Simulation summary

Crystal  System  Functional  Remark  Log10 of the rate constant of crossing the barrier in s⁻¹ (from the adsorbed state, 25 °C)  Log10 of the rate constant of crossing the barrier in s⁻¹ (from the adsorbed state, 250 °C)  Log10 of the rate constant of crossing the barrier in s⁻¹ (from the adsorbed state, 600 °C)
OH-terminated SiO2(101) (α-cristobalite, single silanols, 4.9 OH nm⁻²)  etch step (*O)3Si(NH2) + H2O(g) → (*O)2Si(NH2)(OH) + *OH (H2O breaking the Si-O back bond), supercell cross-section 1.63 nm²  transition-state theory on r2SCAN+rVV10  this method missed its lab check on barriers  -17.4  -4.7  2.1